{"formula": "monoclinic NaGaSe2S", "sg": "Cm", "xc": "WC", "volume per atom [Å3/atom]": 23.4}
{"formula": "rhombohedral cadmium cyanamide", "sg": "R-3m", "case": "+0.75% uniaxial strain along [11-20]", "xc": "optB86b-vdW", "elastic strain energy [meV atom⁻¹]": 0.119, "uniaxial stress σ (positive in tension) [GPa]": 0.580}
{"formula": "cubic SrLaAgGe", "sg": "F-43m", "xc": "MACE-MPA-0 (machine-learned potential)", "lowest optical phonon frequency at Γ (imaginary shown as negative) [cm⁻¹]": 67.90}
{"formula": "RbKTl2Br2Cl2", "sg": "P2/m", "xc": "HSE06", "calculated band gap [eV]": 4.28}
{"formula": "tetragonal Ti4Zn", "sg": "I4/mmm", "case": "-2.4% biaxial strain in the (100) plane", "xc": "r2SCAN", "length of lattice vector c [Å]": 19.43, "ρ [g/cm³]": 5.288, "⟨dNN⟩ [Å]": 2.774, "shortest Zn–neighbor distance in the first coordination shell [Å]": 2.746, "longest center-to-vertex distance in the Zn coordination polyhedron [Å]": 2.949, "strain perpendicular to the (100) plane [%]": 2.276}
{"formula": "hexagonal ZrTaAlC", "sg": "P63mc", "xc": "r2SCAN", "ρ [g/cm³]": 8.264, "⟨dNN⟩ [Å]": 2.382, "length of lattice vector a [Å]": 3.180, "length of lattice vector c [Å]": 14.28, "mean bond length between the Zr site and its 3 nearest neighbours [Å]": 2.288}
{"formula": "monoclinic SrSnHgO2Br2", "sg": "Cm", "xc": "MACE-MPA-0 (machine-learned potential)", "formation energy [eV atom⁻¹]": -1.56}
{"formula": "Ca2MgN2", "sg": "C2/m", "case": "-1% biaxial strain in the (001) plane", "xc": "HSE06", "length of lattice vector a [Å]": 11.36, "b-axis lattice constant [Å]": 4.767, "length of lattice vector c [Å]": 7.423, "ρ [g/cm³]": 2.549, "⟨dNN⟩ [Å]": 2.161, "shortest Ca–neighbor distance in the first coordination shell [Å]": 2.313}
{"formula": "hexagonal Pd3Ir3GeSi2", "sg": "P-6", "case": "on the lattice of Pd3Ni3GeSi2", "xc": "HSE06", "calculated band gap [eV]": 0.00}
{"formula": "orthorhombic Pd2Cd5Cu", "sg": "Cmmm", "xc": "r2SCAN", "volume per atom [Å3/atom]": 17.5}
{"formula": "hexagonal Ni2InSb", "sg": "P-6m2", "xc": "WC", "density of electronic states g(E) within roughly 0.2 eV on either side of the Fermi level [states/eV per atom]": 0.554, "average vF [10⁵ m/s]": 6.199}
{"formula": "rhombohedral CdZn6Te7", "sg": "R3m", "xc": "PBEsol", "remark": "doubtful", "mean clamped-ion dielectric constant": 9.126, "isotropically averaged refractive index n(λ → ∞)": 3.021}
{"formula": "tetragonal Mg2LiNi", "sg": "P4/mmm", "case": "on the lattice of Mg2PdNi", "xc": "rMS-RPBEl", "density of electronic states g(E) within roughly 0.2 eV on either side of the Fermi level [states/eV per atom]": 0.467, "maximum site-projected spin moment [μ_B]": 0.000}
{"formula": "beta-TaNO", "case": "+1.6% biaxial strain in the (010) plane, other dimensions held", "xc": "PBEsol", "lowest optical phonon frequency at Γ (imaginary shown as negative) [cm⁻¹]": 123.0, "mean clamped-ion dielectric constant": 8.841, "isotropically averaged refractive index n(λ → ∞)": 2.973}
{"formula": "tetragonal Ca4Cl3FAt4", "sg": "I-42m", "xc": "SCAN+rVV10", "volume per atom [Å3/atom]": 29.8}
{"formula": "rhombohedral Al2B3N5", "sg": "R3m", "case": "at 10 GPa", "xc": "evGW0@PBEsol", "calculated minimum direct energy gap [eV]": 5.321}
{"formula": "Na4H3F", "sg": "I4/mmm", "xc": "r²SCAN+SOC", "mh* (harmonic average over directions) [m_0]": 1.527}
{"formula": "cubic TaRhCoCu", "sg": "F-43m", "xc": "PBEsol", "lowest optical phonon frequency at Γ (imaginary shown as negative) [cm⁻¹]": 169.2}
{"formula": "Al2AsSb", "sg": "R3m", "case": "+1% uniaxial strain along [11-20], other dimensions held", "xc": "PET-MAD-S 1.6 (machine-learned potential)", "elastic strain energy [meV atom⁻¹]": 0.886, "uniaxial stress σ (positive in tension) [GPa]": 1.050}
{"formula": "cubic MgYCo4", "sg": "F-43m", "xc": "WC", "calculated band gap [eV]": 0.00}
{"formula": "SiGe3N4O2", "sg": "P1", "xc": "r2SCAN", "max. Γ phonon freq. (computed cell) [cm⁻¹]": 1004, "energy of mixing ΔE_mix (reference states: Si2N2O and Ge2N2O, both in space group Cmc21) [meV atom⁻¹]": 1.733}
{"formula": "hexagonal Au5Cu", "sg": "P-62m", "case": "on the lattice of Au5Ag", "xc": "r²SCAN+SOC", "density of electronic states g(E) within roughly 0.2 eV on either side of the Fermi level [states/eV per atom]": 0.304}
{"formula": "orthorhombic W2Ru5Al", "sg": "Amm2", "xc": "PBEsol", "intrinsic resistivity at 300 K [micro-ohm cm]": 46.2}
{"formula": "orthorhombic Hf3CN2", "sg": "Immm", "xc": "MACE-MPA-0 (machine-learned potential)", "G_VRH [GPa]": 181.6, "E_VRH [GPa]": 451.9, "Poisson's ratio (Hill)": 0.244, "vL (polycrystal) [km/s]": 6.319, "transverse acoustic velocity vT in polycrystalline form [km/s]": 3.676, "Debye temperature from elastic constants [K]": 532.6}